Calculated properties

Calculations on a Mg_Ta center in 2H-tantalum disulfide (1-in-8 replacement) with rev-vdW-DF2 (remark: doubtful: the cells may differ in a second way, such as a distortion that only some of them made, so their differences needn't come from the stated change) yield a DOS within ~0.4 eV of EF of 0.555 states/eV per atom.